Simulation summary

Calculations on randomly placed interstitial H atoms in AlNi in Pm-3m (11.8 per 100 lattice sites) with GGA-PBEsol yield a shortest H–H distance of 2.47 angstrom, a minimum interatomic distance r_min for H-Al pairs of 1.93 angstrom, a minimum interatomic distance r_min for H-Ni pairs of 1.52 angstrom, a shortest Al–Al distance of 2.77 angstrom, a minimum interatomic distance r_min for Al-Ni pairs of 2.40 angstrom and a shortest Ni–Ni distance of 2.64 angstrom.
With GGA-PBEsol, we obtain for randomly placed interstitial H atoms in CoSi2 in Fm-3m (12.1 per 100 lattice sites) (remark: not fully relaxed) a shortest H–H distance of 1.99 angstrom, a minimum interatomic distance r_min for H-Co pairs of 1.47 angstrom, a minimum interatomic distance r_min for H-Si pairs of 1.69 angstrom, a shortest Co–Co distance of 3.55 angstrom, a minimum interatomic distance r_min for Co-Si pairs of 2.20 angstrom and a shortest Si–Si distance of 2.50 angstrom.